Computed values

## the reaction CCN* → C2* + N* on Al-terminated θ-CuAl2(001)
r2SCAN+rVV10//rev-vdW-DF2 results
remark: the same calculation in rev-vdW-DF2 missed its lab check
activation energy (Ea) relative to the adsorbed reactant state: 1.83 eV

## Fe(C2F3O2)(H2O)5²⁺ (aq), octahedral, sextet, ligand bound by 1 carboxyl O; ligand, in any protonation state: trifluoroacetate
ωB97M-V/SMD//B3LYP-D4 with no outer waters results
IAO-derived charge on the iron atom: 1.99 e
intrinsic atomic orbital charge on the trifluoroacetate ligand: -0.68 e
average H2O ligand charge (IAO): 0.14 e
max q_IAO(H): 0.457 e
spin population ρs(Fe): 4.39

## thermal ALD cycle Ni(PF3)4 → purge → SiH3Cl → purge for NiSi on the Ni/Si-terminated (111) surface of NiSi, doses: 10 Pa for 2 s then 100 Pa for 10 s, with 5 s purges
a mean-field microkinetic model on rev-vdW-DF2 (worse than guessing on published processes) results
remark: this model missed its lab check; no growth of NiSi; that may be false, as this functional puts deposition too far uphill
net per-cycle Ni growth at 300 °C: 0.00 atoms/nm²
net per-cycle Si growth at 300 °C: 0.00 atoms/nm²
net per-cycle Ni growth at 400 °C: 0.00 atoms/nm²
net per-cycle Si growth at 400 °C: 0.00 atoms/nm²

## gas-phase reaction SiCl(CH3)3 + Si(OSiH3)3 → Si(CH3)3 + SiCl(OSiH3)3, second reactant: a molecular model of an E′ centre, which is a threefold Si with an unpaired electron; surface modeled: silica
ωB97M-V//ωB97X-D3(BJ) results
remark: not checked against measurements
heat of reaction ΔH at 298 K: -5.6 kJ mol⁻¹
ΔGr at 1 bar and 100 °C: -5.1 kJ mol⁻¹
ΔGr at 1 bar and 200 °C: -4.9 kJ mol⁻¹
ΔGr at 1 bar and 300 °C: -4.8 kJ mol⁻¹
ΔGr at 1 bar and 400 °C: -4.6 kJ mol⁻¹

## clean germanium (100) surface with p(2×2) ordering of buckled dimers, reaction SiCl4 → SiCl3* + Cl*, simulation cell cross-section 1.28 nm²
r2SCAN+rVV10 results
remark: not checked against measurements
final-state energy with products adsorbed, relative to reactants at infinite separation: -1.68 eV

## ZnInGaO4 (space group #160), Er substituting for In, ordered cell, neutral defect density 1e20 cm⁻³
r2SCAN + T-matrix and Boltzmann transport results
remark: this method missed its lab check; the real, disordered material conducts heat much less well
mean inverse phonon lifetime at 0.5 THz from the defect mass difference alone: 0.0033 ns⁻¹
mean inverse phonon lifetime at 1 THz from the defect mass difference alone: 0.055 ns⁻¹
mean inverse phonon lifetime at 1.5 THz from the defect mass difference alone: 0.37 ns⁻¹
mean inverse phonon lifetime at 2 THz from the defect mass difference alone: 2.2 ns⁻¹
mean inverse phonon lifetime at 3 THz from the defect mass difference alone: 11 ns⁻¹
mean inverse phonon lifetime at 4 THz from the defect mass difference alone: 20 ns⁻¹

## F on O's site in amorphous In-Ga oxide (In:Ga = 1:1), charge -1, as a fluoride ion, with two electrons trapped near it, with F bonded to Ga at 1.90 Å, Ga at 1.96 Å, Ga at 2.35 Å
r²SCAN results
remark: a learned potential made the glass; in a larger cell the conduction band may take its electrons
maximum harmonic wavenumber ν̃_max of the defect atoms, host held fixed: 486 cm-1
Bader partial charge on that fluorine: -0.82 e

## α-cristobalite SiO2(101) with 4.9 Q³ silanols/nm², surface O atom (bonded to Si, and to Ga of the adsorbate; 0.3 Å below the adsorbate-free surface's top heavy atom) beside the adsorbed product of the step O-GaEt2* + H2O → O-GaEt(OH)* + C2H6 (earlier: GaEt3 binds at O-H and loses Et as C2H6), θ = 0.61 nm⁻²
r2SCAN ΔSCF on r2SCAN+rVV10 geometries results
remark: its lab check passed, but had no case like this; the product may have lower forms
binding energy Eb of the oxygen 1s level with respect to the vacuum level of the surface without adsorbates (calibrated to one measured line): 536.63 eV
oxygen 1s core-electron binding energy shift (ΔCEBE) from the same level in the substrate: -1.34 eV
O 1s CLS in the initial-state approximation, relative to the substrate peak: -0.98 eV
final-state relaxation term in BE(O 1s) − BE(substrate O 1s): -0.36 eV

## gaseous CaS, name: calcium monosulfide
binary-encounter-Bethe (BEB) theory on Hartree-Fock orbitals with an ωB97M-V threshold results
remark: not checked against measurements
peak electron-impact TICS: 13.1 Å²
electron energy at the peak of the ionisation cross section: 38 eV

## gaseous MoH2Cl2⁻, quartet, anion of: dichlorodihydridomolybdenum
ωB97X-D3(BJ) results
zero-point energy: 0.355 eV
lowest harmonic vibrational frequency: 80 cm-1
maximum harmonic wavenumber ν̃_max: 1891 cm-1

## single Mo interstitial in borosilicate glass containing four B per 15 Si atoms, net charge +1, mean of per-cell minimum-energy sites
r²SCAN results
remark: this method missed its lab check; the glass is a bond-switching model
d_min(Mo–X), X = any neighbouring atom: 2.22 Å

## interstitial O2 in amorphous In-Ga-O (In:Ga = 1:5), site next to a void, relaxing at q = 0 to triplet O2 with no O–metal bonds, Fermi level at the CBM, referenced to gas-phase O2
r²SCAN results
remark: a learned potential made the glass; not checked against measurements, and a related check on crystals missed; without dispersion; one site in one model
formation energy in charge state 0: 0.78 eV